Calculated properties

According to rev-vdW-DF2, a neutral Te<sub>Mo</sub> center in 2H-molybdenum ditelluride (24-atom cell, Te-rich growth conditions) has an E<sub>f</sub> of 2.5 eV.
At the rVV10 level, a neutral H<sub>i</sub> center in trigonal ZrTiS<sub>4</sub> [P-3m1] (24-atom supercell, elemental reference states) (remark: doubtful: it includes the strain energy of another functional's geometry) shows an E<sub>f</sub> of 0.3 eV.
According to MACE-MPA-0 (machine-learned potential), a neutral Va<sub>O</sub> center (site 1 of 4) in orthorhombic Sn<sub>3</sub>GeO<sub>8</sub> [Pmmm] (24-atom supercell, elemental reference states) has an E<sub>f</sub> of 4.3 eV.
At the DFT-PBE level, a neutral Va<sub>O</sub> center (next to 1 Si) in cubic Mg<sub>4</sub>SnSiO<sub>8</sub> [F-43m] (28-atom supercell, elemental reference states) shows an E<sub>f</sub> of 6.0 eV.
According to DFT-PBEsol, a neutral Cd-on-Mg antisite in MgCd3Zn2O6 [P3m1] (48-atom cell, from the pure elements) has an E<sub>f</sub> of 3.2 eV.
At the DFT-r2SCAN level, a neutral He<sub>i</sub> center in hexagonal TiNbAlC [P-6m2] (32-atom supercell, elemental reference states) shows an E<sub>f</sub> of 3.1 eV.
According to DFT-PBEsol, a neutral Va<sub>Zn</sub> center (site 2 of 4) in trigonal MgZn<sub>2</sub>O<sub>3</sub> [P3m1] (36-atom supercell, elemental reference states) has an E<sub>f</sub> of 5.6 eV.
According to SevenNet-0 (machine-learned potential), a neutral Cu interstitial in Ga3PAsSb [P3m1] (24-atom cell, from the pure elements) has an E<sub>f</sub> of 0.9 eV.